Computed values

Fr$_2$P$_2$S$_6$ (space group Immm) was studied in hybrid DFT (HSE06), where its calculated smallest direct gap equals 3.01 eV, its calculated electronic band gap E$_g$ with SOC included equals 2.98 eV and its calculated lowest direct energy gap with spin–orbit effects equals 3.01 eV.